First-principles data

When CsNa₂TaSe₄ [I-42m] is calculated with HSE06 hybrid DFT, the calculated bandgap is 2.94 eV.

We ran PBEsol+DMFT on MgNb₂C [R3m] and found that its calculated bandgap is 0.00 eV.